DFT results

Task: estimate the RPBE//rev-vdW-DF2 result for the reaction Ru(cymene)(chd)* → Ru(cyclo[C(CH(CH3)2)CHCHC(CH2)CHCH])(chd)* + H* on Ru(0001) precovered with 0.6 cymene per nm² (1.59 nm² cell, chd: 1,3-cyclohexadiene, cymene: p-cymene) (remark: the reactant is unbound in this method, so this means little).
Answer: activation energy (E$_{a}$) relative to the adsorbed reactant state 0.57 eV

Task: estimate the r²SCAN+rVV10//rev-vdW-DF2 result for the reaction SiHI2* → SiHI* + I* on Mo(111) (remark: the same calculation in rev-vdW-DF2 missed its lab check; the saddle is mainly another motion than the bond's breaking; a reactant or product has no intact minimum; further bonds break past the saddle).
Answer: activation energy (E$_{a}$) relative to the adsorbed reactant state 0.04 eV

Task: estimate the rev-vdW-DF2 result for the reaction CH2CHCHCH2* → CH2CHCCH2* + H* on Ir(211) (remark: this method missed its lab check).
Answer: activation energy (E$_{a}$) relative to the adsorbed reactant state 0.84 eV and E$_{TS}$ − E(gas-phase reactant) -2.54 eV

Task: estimate the rev-vdW-DF2 result for the reaction Mo(N(CH3)2)(NH2)* → Mo(N(CH3)2)* + NH2* on Mo/N-terminated β-Mo2N(001) (remark: this method missed its lab check).
Answer: activation energy (E$_{a}$) relative to the adsorbed reactant state 1.07 eV

Task: estimate the r²SCAN+rVV10//rev-vdW-DF2 result for the reaction Al(N(CH3)2)2(dmap)* → Al(N(CH3)2)(dmap)* + N(CH3)2* on Al/Ni-terminated NiAl(110) (dmap: 1-dimethylamino-2-propoxide) (remark: the same calculation in rev-vdW-DF2 missed its lab check).
Answer: activation energy (E$_{a}$) relative to the adsorbed reactant state 0.48 eV and E$_{TS}$ − E(gas-phase reactant) -2.19 eV

Task: estimate the RPBE//rev-vdW-DF2 result for Rh(111): cyclo[C(CH$_{2}$CH$_{3}$)CH$_{2}$CH$_{2}$CH$_{2}$CH$_{2}$]* → cyclo[C(CH$_{2}$CH$_{3}$)CH$_{2}$CH$_{2}$CH$_{2}$CH]* + H*.
Answer: activation energy (E$_{a}$) relative to the adsorbed reactant state 0.22 eV

Q: What does optB88-vdW//rev-vdW-DF2 give for the reaction AlBrI* → AlI* + Br* on Al-terminated Al3Ta(110) (remark: the same calculation in rev-vdW-DF2 missed its lab check)?
A: The activation energy (E$_{a}$) relative to the adsorbed reactant state is 0.41 eV.

Q: What does r²SCAN+rVV10//rev-vdW-DF2 give for the reaction ScBr* → Sc* + Br* on Al/Sc-terminated Al3Sc(111) precovered with 13.8 Al per nm² (cell cross-section 1.16 nm^2) (remark: the same calculation in rev-vdW-DF2 missed its lab check on clean surfaces' barriers)?
A: The activation energy (E$_{a}$) relative to the adsorbed reactant state is 1.42 eV, the reverse reaction barrier with respect to separately adsorbed products is 0.13 eV and the difference in gas-referenced transition-state energy between the covered and clean surfaces (covered − clean) is 0.78 eV.

Task: estimate the RPBE//rev-vdW-DF2 result for the reaction Mo(PF3)6* → Mo(PF3)5* + PF3* on Si-terminated hexagonal MoSi2(10-11) (remark: the reactant is unbound in this method, so this means little).
Answer: activation energy (E$_{a}$) relative to the adsorbed reactant state 1.47 eV

Task: estimate the RPBE//rev-vdW-DF2 result for the surface reaction cyclo[CH(SiI$_{2}$)CHCHCHCH]* → cyclo[CH(SiI)CHCHCHCH]* + I* on a C54-TiSi$_{2}$(111) surface terminated by Si.
Answer: activation energy (E$_{a}$) relative to the adsorbed reactant state 0.02 eV

Task: estimate the rev-vdW-DF2 result for the dissociation of adsorbed AlF into adsorbed Al and adsorbed F on Al/Ir-terminated IrAl(110) (remark: this method missed its lab check).
Answer: activation energy (E$_{a}$) relative to the adsorbed reactant state 1.75 eV and E$_{TS}$ − E(gas-phase reactant) -1.42 eV

Q: What does optB88-vdW//rev-vdW-DF2 give for CH$_{2}$C(a) → CHC(a) + H(a) on the Si-terminated (10-12) face of NbSi$_{2}$ (remark: the same calculation in rev-vdW-DF2 missed its lab check)?
A: The activation energy (E$_{a}$) relative to the adsorbed reactant state is 0.76 eV.